Simulation summary

crystal & space group & case & functional & remark & result & experiment \\
\hline
SrTi2ZrO6 & R32, #155 & - & r2SCAN & - & density of states within about 0.2 eV of the Fermi energy 0.328 states/eV per atom; spin polarisation near the Fermi level 92.41 %; maximum local spin moment 0.585 Bohr magnetons & - \\
Cu2NiSn & F-43m & - & PBE & without LO-TO splitting & highest optical phonon frequency at Γ 195 cm⁻¹ & - \\
InGa2Al2Sb5 & Cm, #8 & (010) in-plane biaxial strain of +0.8% & PET-OMAD-S (machine-learned potential) & - & E(ε) − E(0) 1.117 meV/atom; mean in-plane stress (negative in compression) 0.760 GPa & - \\
SnPbSeTe & Pmn21 & at 1.5 GPa & B3LYP & - & calculated Eg (direct) 1.510 eV & - \\
RuNiAg & Fmm2, #42 & - & AM05 & doubtful: it includes the strain energy of another functional's geometry & formation enthalpy 0.49 eV atom⁻¹ & - \\
aluminium arsenide (AlAs) & - & - & PET-MAD-S 1.6 (machine-learned potential) & - & calculated Vickers hardness (empirical relation) 6.041 GPa; speed of sound (longitudinal, polycrystalline) 5.737 km s⁻¹; polycrystalline transverse sound velocity 3.292 km s⁻¹; elastic Debye temperature θD 383.3 K & microindentation hardness = 5 GPa (sphalerite, 50 g load), longitudinal speed of sound = 5.7 km/s (approximate, derived from GaAs/AlAs superlattice line frequencies with elastic model, along growth axis, Raman folded acoustic phonons), Debye temperature = 417 K (sphalerite) \\
WMoO6 & Cmmm & - & HSE06@PBE & - & calculated energy gap 1.85 eV & - \\
SnSi5 & P3m1 & +1% biaxial strain in the (0001) plane, other dimensions held & PBE & - & ⟨dNN⟩ 2.412 Å; minimum first-shell distance around Sn 2.541 Å; longest Sn bond length in the first coordination shell 2.629 Å & - \\
GeSi9 & Cm & at 1.5 GPa & HSE06@PBE & - & calculated Eg (direct) 1.499 eV & - \\
RhCo & P3m1, #156 & - & PBE & - & density of states within about 0.2 eV of the Fermi energy 1.264 states/eV per atom; average Fermi velocity 2.983 10⁵ m/s; spin polarisation near the Fermi level -10.19 %; maximum local spin moment 1.777 Bohr magnetons & - \\
Mn3SnC & Pm-3m, #221 & (001) in-plane biaxial strain of -2% & LAK & - & net magnetic moment μ 1.70 μB/atom & unstrained Mn3SnC (perovskite, Pm-3m): saturation moment per atom = 0.42 μB (ferromagnetic, per Mn atom) \\
MnPdGa & P-62m, #189 & - & PBE & - & maximum local spin moment 3.680 Bohr magnetons & - \\